[PBEsol] Si: silicon with 3 N and 1 Si added, in charge state +1, structure c4c390: E_rel (start = 0) = -0.36 eV